{"compound": "TiLi4O4", "space_group": "Cmcm", "method": "Meep, on r2SCAN with the gap of HSE06", "efficiency η of a metalens zone (λ = 633 nm) [%]": 16.2}
{"compound": "In(SeO3)(OH)", "space_group": "P-1", "method": "Meep, on r2SCAN with the gap of HSE06", "efficiency η of a metalens zone (λ = 633 nm) [%]": 17}
{"compound": "AlBiTeO6", "space_group": "P312", "method": "Meep, on r2SCAN+rVV10 with the gap of HSE06", "efficiency η of a metalens zone (λ = 633 nm) [%]": 31.6}
{"compound": "Y2Mo4O15", "space_group": "P21/c", "method": "Meep, on r2SCAN with the gap of HSE06", "efficiency η of a metalens zone (λ = 633 nm) [%]": 25.9}